Calculated properties

Formula & Space group & Case & Method & Electronic DOS in a window of about ±0.4 eV centered on the Fermi energy [states/eV per atom] \\
\hline
LiZnSb & Pmmn & Sr substituting for Li, under +0.5% of biaxial strain in the (100) plane, 1 in 8 & DFT-PBE & 0.127 \\
L10 ZnPd & - & $\mathrm{Pt_{Pd}}$ center, 1 out of 16 & DFT-r2SCAN & 0.233 \\
BaSrPt2Sb6 & C2 & - & DFT-PBEsol & 0.455 \\
ordered Ta$_{0.25}$Nb$_{0.75}$Se$_2$ & - & 2D slab & rSCAN & 0.645 \\